Computed values

We ran AM05 on TiZr<sub>2</sub>C<sub>2</sub> in Immm, no. 71 and found that its near-Fermi-level density of states (DOS, window half-width ≈ 0.2 eV) is 0.522 states/eV per atom.
When SbBPAs in R3m, no. 160 is calculated with r²SCAN, the near-Fermi-level density of states (DOS, window half-width ≈ 0.2 eV) is 0.217 states/eV per atom and the average electron speed at the Fermi level is 13.43 10⁵ m/s.
We ran WC on CdSc2Zr in P4/mmm and found that its near-Fermi-level density of states (DOS, window half-width ≈ 0.2 eV) is 1.071 states/eV per atom.
We ran r²SCAN+SOC on Ti<sub>6</sub>C in P-31m, no. 162 (fixed Hf<sub>6</sub>C cell) and found that its near-Fermi-level density of states (DOS, window half-width ≈ 0.2 eV) is 0.956 states/eV per atom.
When La2Cu3ZnSn4 in P-4m2 is calculated with mBEEF, the near-Fermi-level density of states (DOS, window half-width ≈ 0.2 eV) is 0.299 states/eV per atom.
We ran r²SCAN-L on ZrTaAg<sub>8</sub> in Cmmm, no. 65 and found that its near-Fermi-level density of states (DOS, window half-width ≈ 0.2 eV) is 0.637 states/eV per atom.
We ran mBEEF on IrAu7 in Fm-3m and found that its near-Fermi-level density of states (DOS, window half-width ≈ 0.2 eV) is 0.568 states/eV per atom.
We ran PBEsol on YPd5S in P4/mmm and found that its near-Fermi-level density of states (DOS, window half-width ≈ 0.2 eV) is 0.459 states/eV per atom.
When In<sub>3</sub>Y<sub>4</sub>Fe<sub>2</sub> in P2/m, no. 10 is calculated with r²SCAN+SOC, the near-Fermi-level density of states (DOS, window half-width ≈ 0.2 eV) is 0.610 states/eV per atom, the largest single-site spin moment (m<sub>max</sub>) is 2.379 μ_B and the highest atom-resolved orbital moment m<sub>L</sub> in absolute value is 0.049 μ_B.
We ran mBEEF on V<sub>5</sub>Ru<sub>2</sub>Fe in I4/mmm, no. 139 (uniaxial strain ε = +1% along [001]) and found that its near-Fermi-level density of states (DOS, window half-width ≈ 0.2 eV) is 0.715 states/eV per atom.
When Ti<sub>2</sub>Ag in I4/mmm, no. 139 is calculated with WC, the near-Fermi-level density of states (DOS, window half-width ≈ 0.2 eV) is 0.731 states/eV per atom and the average electron speed at the Fermi level is 3.205 10⁵ m/s.
We ran r²SCAN on Rb<sub>2</sub>AgF<sub>5</sub> in P4/mmm, no. 123 (uniaxial strain ε = -0.5% along [100]) and found that its near-Fermi-level density of states (DOS, window half-width ≈ 0.2 eV) is 0.646 states/eV per atom, its strain energy per atom is 0.145 meV atom⁻¹ and its σ (uniaxial, tension positive) is -0.165 GPa.
When TaNbCo<sub>3</sub>Al<sub>3</sub> in P4mm, no. 99 (+1% isotropic strain within the (001) plane) is calculated with MS-B86bl, the near-Fermi-level density of states (DOS, window half-width ≈ 0.2 eV) is 0.971 states/eV per atom, the strain energy per atom is 1.877 meV atom⁻¹ and the average in-plane normal stress (+ tensile, − compressive) is 1.923 GPa.
When LaYAl2 in P4/mmm is calculated with r²SCAN, the near-Fermi-level density of states (DOS, window half-width ≈ 0.2 eV) is 0.335 states/eV per atom and the average electron speed at the Fermi level is 5.258 10⁵ m/s.
We ran HSE06 on InSbO<sub>2</sub> in R-3m, no. 166 and found that its near-Fermi-level density of states (DOS, window half-width ≈ 0.2 eV) is 0.136 states/eV per atom.
When NiPtCuAl<sub>3</sub> in Pmm2, no. 25 (under an applied pressure of 5 GPa) is calculated with AM05, the near-Fermi-level density of states (DOS, window half-width ≈ 0.2 eV) is 0.433 states/eV per atom.
We ran r²SCAN+D3(BJ) on AuPTe<sub>2</sub> in Pm, no. 6 and found that its near-Fermi-level density of states (DOS, window half-width ≈ 0.2 eV) is 0.351 states/eV per atom, its average electron speed at the Fermi level is 5.281 10⁵ m/s, its Voigt–Reuss–Hill shear modulus is 10.18 GPa, its Young's modulus (Voigt–Reuss–Hill average) is 26.42 GPa and its ν<sub>VRH</sub> is 0.297.
We ran HSE03+SOC on La<sub>3</sub>Pd<sub>2</sub>Ge<sub>2</sub> in Immm, no. 71 and found that its near-Fermi-level density of states (DOS, window half-width ≈ 0.2 eV) is 0.677 states/eV per atom.
We ran PBEsol on TiAl3-type Pd3In in I4/mmm (+1.2% shear strain between [100] and [001]) and found that its near-Fermi-level density of states (DOS, window half-width ≈ 0.2 eV) is 0.442 states/eV per atom, its average electron speed at the Fermi level is 5.908 10⁵ m/s, its strain energy per atom is 0.636 meV atom⁻¹ and its shearing stress (τ) is 1.065 GPa.
When A15 Ti<sub>3</sub>Ir in Pm-3n, no. 223 (uniaxial strain ε = -1% along [001]) is calculated with r²SCAN+SOC, the near-Fermi-level density of states (DOS, window half-width ≈ 0.2 eV) is 1.240 states/eV per atom, the strain energy per atom is 0.094 meV atom⁻¹ and the σ (uniaxial, tension positive) is -0.272 GPa.
We ran r²SCAN on ScTe (scandium monotelluride) in P6<sub>3</sub>/mmc, no. 194 (+0.75% isotropic strain within the (10-10) plane) and found that its near-Fermi-level density of states (DOS, window half-width ≈ 0.2 eV) is 0.604 states/eV per atom, its strain energy per atom is 0.913 meV atom⁻¹ and its average in-plane normal stress (+ tensile, − compressive) is 0.775 GPa.
We ran PBEsol on Ir<sub>2</sub>GeB<sub>2</sub> in I4/mmm, no. 139 and found that its near-Fermi-level density of states (DOS, window half-width ≈ 0.2 eV) is 0.352 states/eV per atom.
We ran r²SCAN+SOC on Zr<sub>3</sub>Ti<sub>3</sub>Sn<sub>2</sub>Pb in P-62m, no. 189 and found that its near-Fermi-level density of states (DOS, window half-width ≈ 0.2 eV) is 0.615 states/eV per atom.
When Nb<sub>2</sub>Mn in P-3m1, no. 164 is calculated with WC, the near-Fermi-level density of states (DOS, window half-width ≈ 0.2 eV) is 0.758 states/eV per atom.